First-principles data

1. amorphous In-Ga-Zn oxide (In:Ga:Zn = 3:2:1), In atom (bonded to 5 O; 3.73 Å from the defect) at an O vacancy holding one H (charge +1; as H on metal; the missing O was bonded to 1 In and 2 Ga; nearest metals Ga at 1.7 Å, Ga at 2.1 Å, In at 2.5 Å, Ga at 3.0 Å and Zn at 3.6 Å): DFT (r2SCAN) (remark: such values missed their lab check, which had only other elements; a learned potential made the glass; the sign means little, as η is near 1) quadrupole coupling C_Q of ¹¹⁵In -153 MHz, field-gradient asymmetry η 0.90
2. amorphous In-Zn oxide (In:Zn = 5:1), In atom (bonded to 6 O at 2.05 to 2.28 Å), defect-free, quenched sample 6: LAK on r2SCAN geometries (remark: such values missed their lab check, which had only other elements; a learned potential made the glass) quadrupole coupling C_Q of ¹¹⁵In 184 MHz
3. amorphous-phase In2O3, In atom (bonded to 6 O; 3.76 Å from the defect) at an O vacancy holding two H (charge +2; as one H on metal and a hydroxyl; the missing O was bonded to 4 In; nearest metals In at 2.1 Å, In at 2.1 Å, In at 2.4 Å, In at 2.6 Å and In at 3.5 Å): DFT (r2SCAN) (remark: such values missed their lab check, which had only other elements; a learned potential made the glass) quadrupole coupling C_Q of ¹¹⁵In 164 MHz, field-gradient asymmetry η 0.61
4. non-crystalline In–Ga–Zn oxide with [In]:[Ga]:[Zn] = 4:1:1, In atom (bonded to 5 O; 2.87 Å from the defect) at an O vacancy holding two H (charge +2; as one H on metal and a hydroxyl; the missing O was bonded to 4 In; nearest metals In at 2.1 Å, In at 2.3 Å, In at 2.5 Å, In at 2.6 Å and Ga at 3.3 Å): HSE06 on r2SCAN geometries (remark: such values missed their lab check, which had only other elements; a learned potential made the glass) quadrupole coupling C_Q of ¹¹⁵In -271 MHz
5. amorphous indium-gallium oxide (3:1 In:Ga), In atom (bonded to 5 O at 2.12 to 2.20 Å), quenched sample no. 5, free of defects: LAK on r2SCAN geometries (remark: such values missed their lab check, which had only other elements; a learned potential made the glass) quadrupole coupling C_Q of ¹¹⁵In 247 MHz
6. non-crystalline In–Ga–Zn oxide with [In]:[Ga]:[Zn] = 3:1:1, In atom (bonded to 5 O; 2.97 Å from the defect) at interstitial H (charge -1; as H on metal; nearest metals Zn at 1.6 Å, In at 1.9 Å, In at 3.0 Å, In at 3.4 Å and In at 3.5 Å): DFT (r2SCAN) (remark: such values missed their lab check, which had only other elements; a learned potential made the glass; usually not the lowest form at this charge) quadrupole coupling C_Q of ¹¹⁵In -198 MHz, field-gradient asymmetry η 0.33
7. non-crystalline In–Ga–Zn oxide with [In]:[Ga]:[Zn] = 5:1:6, In atom (bonded to 5 O and 1 H; to 5 O without the defect; 2.42 Å from the defect) at an O vacancy with one H 2.4 Å away (charge -1; as H on metal; the missing O was bonded to 1 In and 2 Zn; the metals nearest to the vacant site are Zn at 1.5 Å, Zn at 1.6 Å, In at 2.4 Å, Zn at 2.8 Å and Zn at 2.9 Å): DFT (r2SCAN) (remark: such values missed their lab check, which had only other elements; a learned potential made the glass; it may ionize in a larger cell; metals trap two of the electrons, and in HSE06 such forms are almost never as stable as charge +1) quadrupole coupling C_Q of ¹¹⁵In -160 MHz, field-gradient asymmetry η 0.65
8. amorphous In-Ga-Zn oxide (In:Ga:Zn = 10:1:1), In atom (bonded to 5 O at 2.08 to 2.15 Å), defect-free, quenched sample 5: LAK on r2SCAN geometries (remark: such values missed their lab check, which had only other elements; a learned potential made the glass) quadrupole coupling C_Q of ¹¹⁵In 156 MHz